Simulation summary

Compound & Case & Method & Remark & Average Mo nearest-neighbor distance [Å] & Minimum nearest-neighbor bond length d_min of Mo [Å] & Longest Mo nearest-neighbor bond length [Å] & Mo displacement from the substitutional site [Å] & Supercell magnetic moment per dopant atom [μ_B] & Average nearest-neighbor distance of the replaced atom in the undoped crystal [Å] \\
\hline
ZnO in the P63mc structure containing 8.8×10²⁰ molybdenum impurities per cubic centimeter on 2.08% of the zinc lattice positions & ordered array of charge-neutral dopants, undoped r2SCAN cell parameters, dopant point group 3m & DFT (r2SCAN) & not checked against measurements & 1.945 & 1.921 & 2.017 & 0.27 & 2.02 & 1.973 \\